Calculated properties

According to r2SCAN+rVV10, the band of the bend of IrH bonded to 9 Ir (mixed with the skeletal bend at CH bonded to two C and Ir; the lower in wavenumber of 2 such; one mode per cell) at the reacting site before the step C5H5* + H* → CpH (earlier: CpH dissociates at a bond to H) on clean Ir(111) surface (1.0 nm² cell) (remark: such values missed their lab check in r2SCAN+rVV10) has a harmonic wavenumber of 402 cm-1 and a harmonic wavenumber with D in place of H of 286 cm-1.

At the r2SCAN on HSE06 geometries level, a Ba–Ti defect pair (BaHf–TiHf) in monoclinic HfO₂ [P2₁/c] (charge -3, spin 1/2, about C1 symmetry, nucleus: Ti with 6 O at 1.83 to 2.24 Å, part of the defect and with the most spin) (remark: transition-metal guests' couplings missed their lab check; much of the isotropic part may be the PAW potential's error; the orbital term is left out, and may be large; in a test radical the isotropic part was over 25% off the all-electron value) shows an isotropic ⁴⁷Ti hyperfine coupling a of 32.4 MHz.

According to r2SCAN+rVV10, the reaction Cl* + H* → HCl(g) (recombinative desorption) at the two atoms of one dimer (Ge-Cl and Sn-H) on 2×1-reconstructed Ge(001), otherwise Cl-terminated (2.56 nm² cell) has a Cl-H distance at the transition state (a bond that the reaction forms) of 1.60 Å, a Sn-H distance at the transition state (a bond that the reaction breaks) of 2.03 Å, a Ge-Cl distance at the transition state (a bond that the reaction breaks) of 2.39 Å and a lower bound on the transition state's imaginary frequency of 772 cm-1.

According to HSE06, Pb on In's site in In3AlAs4 [P-43m] (an ordered alloy) (remark: this method missed its lab check) has a highest stable charge of 1 e and a lowest stable charge of 0.00 e.

At the transition-state theory on PBEsol with r2SCAN+rVV10's prefactor level, one Ag adatom on the Cu(111) surface biaxially compressed by 3% (remark: not checked against measurements; only a scale, as the barrier is under 3 kT) shows a rate per path of hopping in the easiest direction (25 °C) of 3.6e+11 s⁻¹, a rate per path of hopping in the easiest direction (100 °C) of 4.6e+11 s⁻¹, a rate per path of hopping in the easiest direction (250 °C) of 6e+11 s⁻¹ and a rate per path of hopping in the easiest direction (400 °C) of 6.9e+11 s⁻¹.

At the HSE06 level, F on N's site next to Sc on Ga's site in wurtzite GaN [P63mc] (net spin 1 μB at charge +1 and 0 μB at charge 0) (remark: one charge is never the lowest (negative U); it has rearranged away from the named sites; such energies were too low in their lab check) shows a vertical photoionization energy (electron release from charge 0) of 2.07 eV and a vertical emission energy if radiative (hole capture at charge 0) of 1.14 eV.

According to HSE06-D3(BJ)//r2SCAN+rVV10, the reaction O-WF5* + HCOOH → O-WF4(O2CH)* + HF (co-reactant's ligand exchange; following O-H* + WF6 → O-WF5* + HF; the grafted W is bonded to one O of the surface) on α-cristobalite SiO2(101) with 4.9 single silanols per nm² (1.63 nm² cell) (remark: not checked against measurements) has an adsorption energy before reaction (negative if bound) of -0.83 eV, a reaction energy (from the separated reactants to the separated products) of 0.32 eV, a reaction energy (from the separated reactants to the separated products, at the best site found) of 0.28 eV, a reaction energy (from the separated reactants to the adsorbed products, before desorption) of -0.22 eV and a desorption energy of the gaseous product of 0.54 eV.

According to PBEsol, a kink in a step parallel to the [11̄0] direction on the (110) facet of Rh [Fm3̄m] (unreconstructed, from the vicinal (10 11 -2) surface with kinks 10.7 Å apart and terraces 9.9 Å wide, mean over the Rh atoms with 9 neighbours within 3.20 Å) has an outward displacement from the bulk site (normal to the vicinal surface) of -0.05 Å, a mean change in its bond lengths from the bulk of -1.2 % and a centre of its occupied d states (relative to the Fermi level) of -2.67 eV.

According to r2SCAN with semicore states, an O atom (bonded to 2 In and 1 Zn at 1.95 to 2.09 Å) in a-In-Zn-O (cation ratio In:Zn = 5:1) (defect-free, quenched sample 5) (remark: such values missed their lab check; a learned potential made the glass) has a quadrupole coupling C_Q of ¹⁷O of 4.47 MHz.

According to r2SCAN on r2SCAN+rVV10 geometries, a surface Ta atom (bonded to 10 Ta, and to B of the adsorbate; level with the adsorbate-free surface's top heavy atom; Ta-Ta 2.80 to 3.33 Å, Ta-adsorbate B 2.72 Å) beside reacted BCl3 (split into BCl (on Ta) and 2 × Cl (on Ta)) on bare Ta(110) (coverage 0.81 per nm²) (remark: other products may be lower) has a Bader charge of Ta (ground state) of 0.11 e and a Bader charge of Ta (with the core hole, counting its charge) of -0.61 e.

At the ωB97M-V/SMD//B3LYP-D4 level, the first transition state in the aqueous cleavage of the Ge-Ge bond of GeH(OH)2-GeH3 (a cluster model of germanium) by OH⁻ with N(CH3)4⁺ (3 further explicit waters, etchant at 1 mol/L, its parts already together, associative path; at this point: Ge-O forms and 2 H transfers) shows a Ge-Ge Wiberg bond order (bond to the leaving group) of 0.94, an intrinsic atomic orbital charge on the central Ge of 1.02 e, an intrinsic atomic orbital charge on the leaving Ge of 0.24 e and a Ge-O Wiberg bond order (forming bond) of 0.21.

According to B3LYP-D4/C-PCM with no outer waters, [PtBr(H₂O)₃]⁺(aq) (square planar, singlet) has a bond length from Pt to Br of 2.427 Å, a shortest bond length from Pt to water of 2.045 Å and a longest bond length from Pt to water of 2.114 Å.

At the LAK on r2SCAN geometries level, an O atom (of a hydroxyl; neighbours Ga at 1.90 Å (which has 4 O), Ga at 2.24 Å (5 O), Zn at 2.28 Å (4 O); H at 0.979 Å; 0.98 Å from the defect) at interstitial H (charge +1; as a hydroxyl; nearest metals Ga at 2.4 Å, Zn at 2.5 Å, Zn at 2.5 Å, Zn at 2.7 Å and Zn at 2.7 Å) in a-Ga-Zn-O (cation ratio Ga:Zn = 1:2) (remark: such values missed their lab check; a learned potential made the glass; includes a lasting rearrangement of the glass; the sign means little, as η is near 1) shows a quadrupole coupling C_Q of ¹⁷O of -5.93 MHz and a field-gradient asymmetry η of 0.83.

At the r2SCAN ΔSCF on r2SCAN+rVV10 geometries level, a C atom (bonded to 3 H and N; one of 8 alike) of intact adsorbed Ti(NMe2)4 on bare CoSi2(111), ending in a Si-Co-Si trilayer (coverage 0.91 per nm²) (remark: not checked against measurements) shows a core-level C 1s binding-energy shift (relative to C bonded to 3 H and N in gaseous Ti(NMe2)4, a mean over 8 such atoms, after adding the adsorbate-free surface's work function) of -0.16 eV, an initial-state part of the C 1s shift (relative to C bonded to 3 H and N in gaseous Ti(NMe2)4, a mean over 8 such atoms, after adding the adsorbate-free surface's work function) of 1.91 eV and a final-state (screening) part of the C 1s shift (relative to C bonded to 3 H and N in gaseous Ti(NMe2)4, a mean over 8 such atoms, after adding the adsorbate-free surface's work function) of -2.07 eV.

According to r2SCAN ΔSCF on r2SCAN+rVV10 geometries, an O atom (in OH; bonded to H, and to 3 W of the surface) of the adsorbed product of the step H2O → OH* + H* (H2O dissociates at a bond to H) on clean W(110) surface (coverage 0.88 per nm²) (remark: its lab check passed, but had no case like this; the product may have lower forms) has a core-level O 1s binding energy (from the Fermi level, calibrated to one measured line) of 532.68 eV.

According to rev-vdW-DF2, the band of the Si-O stretch of O bonded to Ga and Si (one mode per cell) at the reacting site after the step O-SiH2(NEt2)* + H2O → O-SiH2(OH)* + HNEt2 (earlier: SiH2(NEt2)2 binds at O-H and loses NEt2 as HNEt2) on a-InGaZnO₄ terminated by OH at an areal density of 6.9 nm⁻² (1.2 nm² cell) (remark: such values missed their lab check in r2SCAN+rVV10; one small patch, and a learned potential made the glass; the product may have lower forms) has a harmonic wavenumber of 962 cm-1.

According to LDA, tetragonal (P42/nmc) Hf0.75Zr0.25O2 with Ge on 6.25% of the cation sites (stress-free, one quasi-random Hf23Zr7Ge2O64 cell) (remark: not checked against measurements; the cell is held, and may deform if free) has a mean optical permittivity of 5.24.

According to LAK on r2SCAN geometries, an O atom (neighbours Zn at 1.82 Å (which has 3 O), Zn at 1.94 Å (4 O), Zn at 1.94 Å (4 O); 3.07 Å from the defect) at an O vacancy with one H 2.4 Å away (charge 0; as H on metal; the missing O was bonded to 1 Ga and 3 Zn; the metals nearest to the vacant site are Ga at 1.7 Å, Zn at 2.1 Å, Zn at 2.1 Å, Zn at 2.5 Å and Ga at 3.2 Å) in a-Ga-Zn-O (cation ratio Ga:Zn = 1:5) (remark: a learned potential made the glass; this form is never the stable one in HSE06) has a net s spin on the atom (in its PAW sphere) of 0.004 electrons and a net p spin on the atom (in its PAW sphere) of 0.054 electrons.

At the HSE06 level, a Hf interstitial defect (Hfᵢ) in zinc-blende InP (in the lowest form on its migration path) (remark: the same calculation in r2SCAN missed its lab check) shows a relaxation volume (charge +4, Fermi level at the valence band top) of 38.1 Å³ and a relaxation volume (charge +4, Fermi level at the conduction band bottom) of 94.8 Å³.

According to HSE06, a substitutional Cu impurity at the Ti site (CuTi) in anatase TiO₂ [I4₁/amd] (net spin 3 μB at charge 0 and 2 μB at charge -1) (remark: the same atoms are lower as another defect; from an extrapolated curve; such barriers missed their lab check, and real ones can be far lower) has a classical capture barrier from the configuration-coordinate curves (electron capture at charge 0) of 1.10 eV and a Marcus capture barrier (electron capture at charge 0) of 0.72 eV.

According to HSE06 ΔSCF on r2SCAN geometries, an O atom (neighbours In at 2.07 Å (which has 5 O), In at 2.23 Å (6 O), In at 2.27 Å (6 O), In at 2.39 Å (5 O); 2.26 Å from the defect) at an O vacancy (charge +2; the missing O was bonded to 3 In and 1 Ga; nearest metals In at 2.2 Å, In at 2.3 Å, Ga at 2.4 Å, In at 2.5 Å and In at 3.3 Å) in a-InGaZnO (In:Ga:Zn = 2:1:1) (remark: not checked against measurements; a learned potential made the glass; without the cell's charged background, about 0.2 eV higher per unit of positive charge) has a core-level O 1s binding-energy shift (relative to its element's mean in the defect-free film) of 0.19 eV.

At the RPBE//rev-vdW-DF2 level, SiH₃N(CH₃)₂* on CsCl-structured RuSi(110), Ru/Si-terminated, precovered with 7.2 Cl nm⁻² (0.97 nm² cell) (remark: the same calculation in rev-vdW-DF2 missed its lab check on clean surfaces; the surface itself rearranges; the layer rearranges into a higher form than its reference, and a lower one may exist; it may split as it lands) shows a change in adsorption energy from the clean surface (positive if weaker) of 1.15 eV.

At the r2SCAN with semicore states level, an In atom (bonded to 6 O at 2.14 to 2.42 Å) in amorphous In-Zn oxide (In:Zn = 2:1) (defect-free, quenched sample 8) (remark: such values missed their lab check, which had only other elements; a learned potential made the glass) shows a quadrupole coupling C_Q of ¹¹⁵In of 236 MHz.

At the r2SCAN on HSE06 geometries level, C on Al's site next to Mg on Al's site in α-Al2O3 [R-3c] (charge -1, spin 1/2, about C1 symmetry, nucleus: O with 1 C at 1.40 Å and 3 Al at 1.93 to 2.23 Å, 1.4 Å from the atom with the most spin) (remark: in a test radical the isotropic part was over 25% off the all-electron value) shows an isotropic ¹⁷O hyperfine coupling a of -43.3 MHz and an axial ¹⁷O hyperfine coupling b (A∥ = a + 2b) of -12.2 MHz.

At the LAK on r2SCAN geometries level, an O atom (bonded to 2 In and 1 Ga; to 3 In and 1 Ga without the defect; 2.62 Å from the defect) at an O vacancy (charge 0; the missing O was bonded to 3 In and 1 Ga; nearest metals In at 1.5 Å, In at 2.4 Å, Ga at 2.5 Å, In at 2.6 Å and In at 2.8 Å) in a-In-Ga-O (cation ratio In:Ga = 3:1) (remark: such values missed their lab check; a learned potential made the glass; it may ionize in a larger cell; includes a lasting rearrangement of the glass; the sign means little, as η is near 1) shows a quadrupole coupling C_Q of ¹⁷O of -2.96 MHz.

At the HSE06 on r2SCAN+rVV10 geometries level, calcium- and silicon-codoped wurtzite AlN, with 16.7% and 16.7% of cation sites occupied, respectively ((0001) film at -1% biaxial strain, one quasi-random Al32Ca8Si8N48 cell, uniform polarization reversal through the layered hexagonal structure) shows a calculated band gap (at the transition state) of 3.2 eV.

At the DD-RSH-CAM level, a substitutional Ir impurity at the Si site (IrSi) in zircon-type ZrSiO₄ shows a distance from the Ir atom to its nearest neighbour, O (charge -3) of 1.96 Å, a displacement of the Ir atom from the lattice site (charge -3) of 0.78 Å, a distance from the Ir atom to its nearest neighbour, O (charge -4) of 1.96 Å, a displacement of the Ir atom from the lattice site (charge -4) of 0.84 Å, a distance from the Ir atom to its nearest neighbour, O (charge -5) of 1.96 Å and a displacement of the Ir atom from the lattice site (charge -5) of 0.91 Å.

At the r2SCAN level, layered hexagonal (held flat) Zn0.67Mg0.33O with Si on 2.08% of the cation sites and compensating vacancies on 2.08% of the cation sites (stress-free, one quasi-random Zn30Mg16SiO48 cell) (remark: not checked against measurements) shows an energy relative to the wurtzite phase of 43.7 meV per formula unit.

According to r2SCAN+rVV10, a bilayer of GaSe-type Ga2SeTe (Se-Ga-Ga-Te from the bottom) on SnSe2 midway between AbC AccA and AbC BaaB stacking (sites lettered from the bottom, anions in capitals, strained to a common lattice) (remark: not checked against measurements) has an energy relative to AbC AccA stacking of 17.53 meV per unit cell, an interlayer spacing between the facing atomic planes of 3.321 Å and an electrostatic potential step (vacuum above minus below) of 403.6 mV.

According to r2SCAN+rVV10, initially bare ZrN(100), after replacing 4.8 N per nm² by 3 F each (0.84 nm² cell) (remark: a rebuilt layer, which a real surface needn't reach; its electronic state is in doubt) has a work function of 4.65 eV and a change in work function from the unmodified surface of 2.36 eV.

At the r2SCAN+rVV10//rev-vdW-DF2 level, solid Cr(C11H10)(CO)3 (C11H10 has SMILES C1=CC2CC1c1ccccc12) (molecular crystal, space group Pna21, 4 formula units per primitive cell) (remark: the same calculation in rev-vdW-DF2 missed its lab check on differences between like compounds; melting and decomposition are ignored) shows a log10 of the vapor pressure in Pa (25 °C) of -4.1, a log10 of the vapor pressure in Pa (75 °C) of -1.2, a log10 of the vapor pressure in Pa (125 °C) of 1.0, a log10 of the vapor pressure in Pa (175 °C) of 2.7 and a sublimation temperature at a vapor pressure of 1 Torr of 430 K.

At the B3LYP-D4/C-PCM with no outer waters level, Ti(NH₃)(OH)(H₂O)₄²⁺ (aq) (octahedral, doublet) shows a highest harmonic wavenumber of 3828 cm-1.